Simulation summary

compound; space group; system; method; remark; result
the reaction W(CO)6(g) + 18/5 CH3CH(CH3)OH(g) → W(s) + 24/5 CH3C(CH3)O(g) + 12/5 CO2(g); -; -; ωB97M(2) with measured sublimation enthalpies; the same calculation in ωB97M-V missed its lab check; ΔH_298K for the reaction -0.13 eV
gadolinium-doped Hf₀.₅Zr₀.₅O₂ in the polar Pca2_1 phase, Gd on 12.5% of cation sites with compensating V_O on 3.12% of O sites; -; (001) film with εxx = εyy = +2% in the film plane, one Hf₁₄Zr₁₄Gd₄O₆₂ SQS supercell, homogeneous reversal via space group Pbcm, O atoms traversing the cation planes; r2SCAN+rVV10; 4f levels left out; "saddle-point volume per cation site 34.63 Å³; calculated band gap Eg (at the transition state) 3.60 eV"
the first intermediate in the aqueous cleavage of the Si-Si bond of Si(SiH3)(OH)2-SiH3 (a cluster model of silicon) by OH⁻; -; "2 further explicit waters, etchant at 1 mol/L, associative path; at this point: adduct"; B3LYP-D4/C-PCM; -; Si(central)–Si(leaving) bond length 2.367 Å
GaAlSb₂ (gallium aluminum antimonide); P4̄m2; Ti incorporated on the Al sublattice, alloy with an ordered atomic arrangement; HSE06; "spin-orbit coupling matters here, and is left out; less sure for a partly filled d or f shell; this method missed its lab check"; "(0/-) charge transition level above the VBM 0.73 eV; (0/-) charge transition level below the CBM 0.36 eV"
rutile SnO₂; P4₂/mnm; S incorporated on the O sublattice, overall spin moment 1 μB when the defect charge is +5, 0 μB when it is +4; HISS; "one charge is never the lowest (negative U); the same atoms are lower as another defect; it has rearranged away from the named sites; an unsure charge correction; this method missed its lab check"; "(5+/4+) charge transition level above the VBM 1.11 eV; (5+/4+) charge transition level below the CBM 2.94 eV"
InAs; F-43m; in shear on (001) along [100], other stresses relaxed; r²SCAN; "not checked against measurements; the crystal gives way abruptly"; engineering shear strain γ at the ideal shear strength 30.6 %
AlN (aluminum nitride); P6₃mc; Y replacing Al at a mixed edge–screw threading dislocation with an a+c Burgers vector, Burgers vector b = 1/3⟨11-23⟩, ξ ∥ [0001], glide plane (11̄00), most stable core structure found, defect spacing of 10.0 Å along the dislocation line; HSE06 on r2SCAN geometries; "the same calculation in r2SCAN missed its lab check in Si; may not be converged with the cell's size"; binding energy to the dislocation in charge state 0 (positive = attractive) 2.61 eV
free-standing (111) slab of monoclinic (P21/c) Hf₀.₅Zr₀.₅O₂ with 6 cation layers; -; Hf and Zr in alternate planes, bare, doped with 1 Ti for Hf per 49 Å² cell, dopants in the second cation layer; r2SCAN+rVV10; not checked against measurements; "average change in bond vectors upon doping, cation layer 1 counted from the surface near the dopants 0.06 Å; average change in bond vectors upon doping, cation layer 2 counted from the surface near the dopants 0.09 Å; average change in bond vectors upon doping, cation layer 3 counted from the surface near the dopants 0.04 Å; average change in bond vectors upon doping, cation layer 4 counted from the surface near the dopants 0.01 Å; average change in bond vectors upon doping, cation layer 5 counted from the surface near the dopants 0.00 Å; average change in bond vectors upon doping, cation layer 6 counted from the surface near the dopants 0.00 Å"